| compound | space group | functional | remark | result |
|---|---|---|---|---|
| CaZnPb | P63mc | r²SCAN | - | stiffness coefficient c11 98.1 GPa; stiffness coefficient c12 35.9 GPa; stiffness coefficient c13 22.3 GPa; stiffness coefficient c33 70.3 GPa; stiffness coefficient c44 42.1 GPa |
| PtSc2Zn | P4/mmm | r²SCAN | - | stiffness coefficient c11 191 GPa; stiffness coefficient c12 59.5 GPa; stiffness coefficient c13 95.3 GPa; stiffness coefficient c33 160 GPa; stiffness coefficient c44 73.0 GPa; stiffness coefficient c66 32.2 GPa |
| NbPtRh | Cmcm | r²SCAN | - | stiffness coefficient c11 355 GPa; stiffness coefficient c12 216 GPa; stiffness coefficient c13 228 GPa; stiffness coefficient c22 308 GPa; stiffness coefficient c23 178 GPa; stiffness coefficient c33 330 GPa |
| MgAlF5 | C2/c | r²SCAN | - | stiffness coefficient c11 252 GPa; stiffness coefficient c12 27.1 GPa; stiffness coefficient c13 71.3 GPa; stiffness coefficient c22 158 GPa; stiffness coefficient c23 48.7 GPa; stiffness coefficient c33 179 GPa |
| AlPd4Sn2Sr | R-3m | r²SCAN | - | stiffness coefficient c11 158 GPa; stiffness coefficient c12 95.8 GPa; stiffness coefficient c13 50.5 GPa; stiffness coefficient c33 80.3 GPa; stiffness coefficient c44 25.7 GPa; stiffness coefficient c14 -0.9 GPa |
| CSTi2 | P6_3/mmc | r²SCAN | - | stiffness coefficient c11 352 GPa; stiffness coefficient c12 102 GPa; stiffness coefficient c13 104 GPa; stiffness coefficient c33 378 GPa; stiffness coefficient c44 164 GPa |
| Li4PbO4 | Cmcm | r²SCAN | - | stiffness coefficient c44 42.8 GPa; stiffness coefficient c55 40.8 GPa; stiffness coefficient c66 43.5 GPa |
| C20H22N4O6S2 | P-1 | r²SCAN+rVV10 | - | stiffness coefficient c24 1.4 GPa; stiffness coefficient c25 0.3 GPa; stiffness coefficient c26 1.3 GPa; stiffness coefficient c34 -0.9 GPa; stiffness coefficient c35 1.7 GPa; stiffness coefficient c36 8.0 GPa |
| CNbTi2 | C2/m | r²SCAN | - | stiffness coefficient c44 24.3 GPa; stiffness coefficient c55 19.4 GPa; stiffness coefficient c66 103 GPa; stiffness coefficient c15 -0.7 GPa; stiffness coefficient c25 -7.8 GPa; stiffness coefficient c35 3.4 GPa |
| CuAs2O6 | C2/c | r²SCAN | elastically unstable | stiffness coefficient c44 34.9 GPa; stiffness coefficient c55 43.3 GPa; stiffness coefficient c66 -17.8 GPa; stiffness coefficient c15 7.5 GPa; stiffness coefficient c25 -2.9 GPa; stiffness coefficient c35 -8.7 GPa |
| Mo3Na2O12Zr | C2/c | r²SCAN | - | stiffness coefficient c11 105 GPa; stiffness coefficient c12 40.9 GPa; stiffness coefficient c13 19.5 GPa; stiffness coefficient c22 72.9 GPa; stiffness coefficient c23 43.2 GPa; stiffness coefficient c33 121 GPa |
| Mn2O24P6Ti3V | P1 | r²SCAN+U | - | stiffness coefficient c11 195 GPa; stiffness coefficient c12 103 GPa; stiffness coefficient c13 100 GPa; stiffness coefficient c22 216 GPa; stiffness coefficient c23 101 GPa; stiffness coefficient c33 224 GPa |